First-principles data

α-MoSi2 [I4/mmm], (110) surface, 9.1 Å film / LDA / density of states within about 0.2 eV of the Fermi level 0.454 states/eV per atom
Cu₂Pt(100) [I4/mmm, No. 139], 4.1 Å film / PBEsol (remark: doubtful: the cell's symmetry or starting geometry may have kept it from a lower structure) / density of states within about 0.2 eV of the Fermi level 0.757 states/eV per atom
PtCrSb2, (10-10) film, about 7 Å thick, with As for the outermost Sb / LDA / density of states within about 0.2 eV of the Fermi level 0.562 states/eV per atom / spin polarisation near the Fermi level 27.46 % / largest spin moment on one atom 2.901 μB
Co₂MoNb₃(110) [Fmm2, No. 42], 8.5 Å film / PBE / density of states within about 0.2 eV of the Fermi level 1.149 states/eV per atom
AlCo₂Nb(110) [P4/mmm, No. 123], 3.9 Å film / LDA / density of states within about 0.2 eV of the Fermi level 1.000 states/eV per atom
ordered Zr₀.₅Ti₀.₅N(110) [P4/mmm, No. 123], 6.7 Å film / PBE / density of states within about 0.2 eV of the Fermi level 0.455 states/eV per atom
LaSbTe [P4/nmm], (100) surface, 6.5 Å film / PBE+D3(BJ) (remark: doubtful) / density of states within about 0.2 eV of the Fermi level 0.763 states/eV per atom
WVO4 [Cmmm], (010) surface, 10.1 Å film / PBE / density of states within about 0.2 eV of the Fermi level 0.555 states/eV per atom
MgCuAl2, (001) film, about 11 Å thick, with Tl for the outermost Al / PBEsol / density of states within about 0.2 eV of the Fermi level 0.459 states/eV per atom
C54 titanium digermanide(001) [Fddd, No. 70], 10.9 Å film / vdW-DF-cx / density of states within about 0.2 eV of the Fermi level 0.723 states/eV per atom
CoCuSn2 [P-3m1], (11-20) surface, 8.0 Å film / LDA / density of states within about 0.2 eV of the Fermi level 0.779 states/eV per atom
NbSi₃C₄ [R3m, No. 160] / r2SCAN / density of states within about 0.2 eV of the Fermi level 0.347 states/eV per atom